Computed values

Formula & Case & Method & Remark & Result \\
\hline
a regular O atom near the interface of amorphous Al2O3 on SnO(001) & 1.5 Å into the amorphous Al2O3 from interface 2, total charge +1, reaction: O-H → H on another O, sought towards the channel's middle & r²SCAN+rVV10 & one path at one site in one model; not checked against measurements & ΔE‡ (forward) 1.55 eV; reverse barrier 1.70 eV; energy change of the reaction (products minus reactants) -0.14 eV \\
dangling bond of O3≡Si• type near the SiO$_{2}$/Si$_{0.5}$Ge$_{0.5}$(001) interface (Si$_{0.5}$Ge$_{0.5}$ strained to Si) & 3.6 Å into the amorphous SiO2 from interface 2, total charge 0, reaction: Si-H + H2O → Si-OH + H2 & HSE06 & one path at one site in one model; an end point may not be fully relaxed; not checked against measurements & ΔE‡ (forward) 1.55 eV \\
N3≡Ga• dangling bond near the SiO$_{2}$/Al$_{0.25}$Ga$_{0.75}$N polar-face interfaces & 0.6 Å into the Al0.25Ga0.75N from interface 1, the metal face, (0001), of Al0.25Ga0.75N against SiO2, total charge 0, reaction: Ga• + H2O → Ga-OH + H & HISS & one path at one site in one model; the released atom ends up bonded, not free; not checked against measurements & ΔE‡ (forward) 2.00 eV \\
an O vacancy near the interface of amorphous SiO2 on β-Ga2O3(-201) & 5.1 Å into the amorphous SiO2 from interface 1, total charge +1, reaction: Si-H-Si → Si-Si + H on a nearby anion & HSE06 & one path at one site in one model; not checked against measurements & ΔE‡ (forward) 2.38 eV \\
O vacancy (V_O) near the interface in Al-doped HfO$_{2}$ on SiO$_{2}$ on Si(001) & 0.2 Å into the amorphous HfO2 from interface 3, the second interface of SiO2 with HfO2, total charge 0, reaction: the O vacancy + H2 → 2 H on its cations & HISS & one path at one site in one model; not checked against measurements & ΔE‡ (forward) 0.41 eV; reverse barrier 0.49 eV; energy change of the reaction (products minus reactants) -0.08 eV \\
O dangling bond (backed by one Al and one H) near the interface of amorphous Al2O3 on monolayer WSe2 & 0.9 Å into the amorphous Al2O3 from interface 2, total charge 0, reaction: O-H → bare O + H on a nearby anion & RPBE & one path at one site in one model; not checked against measurements & ΔE‡ (forward) 0.90 eV; reverse barrier 0.04 eV; energy change of the reaction (products minus reactants) 0.86 eV \\
a Ge dangling bond (backed by two Si and one Ge) near the interface of SiO2 on relaxed Si0.25Ge0.75(001) & 1.4 Å into the Si0.25Ge0.75 from interface 1, total charge 0, reaction: Ge• + HCl → Ge-Cl + H & r²SCAN & one path at one site in one model; the released atom ends up bonded, not free; not checked against measurements & ΔE‡ (forward) 0.89 eV; reverse barrier 1.08 eV; energy change of the reaction (products minus reactants) -0.19 eV \\
•N≡Ga3 center near the interface of Al$_{2}$O$_{3}$ on GaN(0001) & 1.0 Å into the GaN from interface 2, the N face, (000-1), of GaN against Al2O3, total charge 0, reaction: N-H + H′2 → N-H′ + HH′ & HISS & one path at one site in one model; not checked against measurements & ΔE‡ (forward) 3.42 eV; reverse barrier 3.43 eV; energy change of the reaction (products minus reactants) 0.00 eV \\